According to r2SCAN, Sc2HfTi6 [P6/mmm] has a volume of 19.2 Å³/atom.
According to r2SCAN, Ga4B39N32 [P-3m1] has a volume of 10.3 Å³/atom.
According to r2SCAN, the (100) surface of TlBa2NbO6 [I4/m] has an ionization energy of 5.97 eV.
At the r2SCAN level, Ti2TaN3 [P63/mmc] shows a ratio of the second-greatest to the greatest of the three principal plasma energies of 1, a share of sunlight that a flat surface absorbs of 37 %, a transmittance of daylight through a film 10 nm thick of 42 %, a plasmonic quality −ε1/ε2 at 633 nm of 0.99, a reflectance at 633 nm of 70 % and a contrast of the reflectance between polarisations at 633 nm of 13 points.
According to r2SCAN, Li2SiS3 [Cmc21] has a density-of-states mass of the electrons of 1.63 mₑ, a density-of-states mass of the holes of 2.74 mₑ, an electrons' least distance to the next band, among the states near their edge of 0.25 eV, an electron mass in the lightest direction of 0.51 mₑ, an electron mass in the heaviest direction of 0.87 mₑ and a distance from the electrons' edge to the other spin's of 0.00 eV.
According to r2SCAN, CaAg6Mg2Ge4O12 [C2/m] has a density of 6.41 g/cm³, an energy above competing phases of 26 meV/atom, a cohesive energy of 4.56 eV/atom and a states at Fermi level of 0.03 per eV per atom.
According to r2SCAN+rVV10, Cs2NaInSb2 [Ibam] has a density of 4.64 g/cm³, an energy above competing phases of -74 meV/atom and a cohesive energy of 2.47 eV/atom.
According to r2SCAN with the gap of HSE06, with independent particles, SnGe2N4 [R-3m] has a film's extinction coefficient k at 193 nm of 0.49 and a film's refractive index n at 193 nm of 2.84.
According to r2SCAN's bands fitted to HSE06's (with spin-orbit coupling), Tl4Si2Te5Se [P21] (temperature: 600, bands: hse06, carriers: electrons, doping: 19) has a band gap of the bands used, in HSE06 with spin-orbit coupling of 0.83 eV.
At the PBEsol level, SrPt3Si [P4mm] shows an energy of formation of -0.89 eV/atom.
At the AMSET without the carriers' screening of phonons (r2SCAN's bands fitted to HSE06's, with spin-orbit coupling) level, CdZn2O3 [Cc] shows a mobility of holes at 600 K by AMSET of 3 cm²/(V s), a peak power factor with holes at 600 K by AMSET of 12.4 μW/(cm K²), a Seebeck coefficient with 10¹⁹ holes per cm³ at 600 K by AMSET of 541 μV/K, a peak figure of merit with holes at 600 K for an assumed lattice of 0.51, a mobility of holes at 600 K by AMSET along the second-best axis of 3 cm²/(V s) and a rate at which polar phonons scatter holes in the pure crystal at 600 K of 249.2 per ps.
At the r2SCAN, of the electrons alone, at long wavelengths level, Li13I17 [C2] shows a birefringence of 0.279 and a refractive index of 2.066.
At the r2SCAN level, Ta4CoSi [Cmmm] shows an energy of formation of -0.39 eV/atom.
At the r2SCAN level, AgZnIn4 [P4/nbm] shows a mean ε2 of the transitions between bands from 800 to 2500 nm of 69.9, a mean absorption of a small sphere in water from 700 to 1350 nm of 1.3 μm² per μm³ and a mean absorption of a small sphere in water from 400 to 700 nm of 5.3 μm² per μm³.
According to optB86b-vdW, AuInBiAs [P-3m1] has an energy of formation of 0.22 eV/atom.
At the HSE06 level, GeSe2 [Fdd2] shows a theoretical band gap of 2.48 eV. When GeSe2 (amorphous, glass) is measured, the optical gap is 2.24 eV (approximate).
At the r2SCAN level, Pt2Ga2O7 [C2/m] shows a volume of 13.3 Å³/atom.
According to r2SCAN, delafossite CuCoO2 [R-3m] has a theoretical least direct gap of 1.56 eV.
At the r2SCAN level, the (100) surface of Pb3MoO6 [Cmc21] shows a surface energy of 0.20 J/m2.
According to r2SCAN, LaBi3Ge3Se3S9 [Cc] has a shear modulus of 20 GPa and a Young's modulus of 48 GPa.
At the r2SCAN level, UNiC2 [P4/nmm] shows a net moment of 0.46 μB/atom.
At the r2SCAN level, CdInPS [Pmn21] shows a density of 4.71 g/cm³, an energy above competing phases of 15 meV/atom and a cohesive energy of 3.03 eV/atom.
According to AMSET (on HSE06's bands), Tl4Ge8S3 [R-3m] has a mobility of electrons in the photodiode of 523.8 cm²/(V s) and a mobility of holes in the photodiode of 33.3 cm²/(V s).
According to HSE06, ReGaGe [I4mm] has a theoretical least direct gap of 0.89 eV.
According to PBEsol, V3NiB5 [Cmcm] has a bulk modulus of 292 GPa.
According to r2SCAN, ZnBeTe2 [I-42d] has a density of 5.38 g/cm³, an energy above competing phases of 7 meV/atom and a cohesive energy of 2.96 eV/atom.
According to r2SCAN+rVV10, Sr3YO4 [C2/m] has an energy of formation of -3.05 eV/atom.
According to r2SCAN, CaNi4Sn2 [I4/mcm] has a shear modulus of 35 GPa and a Young's modulus of 96 GPa.
According to r2SCAN, Sc2HfTaOs4 [P4/mmm] has a volume of 16.4 Å³/atom.
According to PBEsol, CoNi6Cu [Fm-3m] has a phonon-limited resistivity at 300 K along the best direction of 2.18 μΩ cm, a mean spin polarisation of a current that phonons alone scatter of 89 %, a size of the mean spin polarisation of a current that phonons alone scatter of 89 % and a largest spin polarisation along any direction of a current that phonons alone scatter of 89 %.
At the r2SCAN level, MgSnTeO6 [P42nm] shows a theoretical least direct gap of 2.02 eV.
At the a thermal average over PBEsol's bands (fitted to HSE06's, with spin-orbit coupling) level, BaSn2Te3 [P-3m1] (carriers: both) shows an electrons' conductivity mass on HSE06's bands of 0.203 mₑ and a holes' conductivity mass on HSE06's bands of 0.230 mₑ.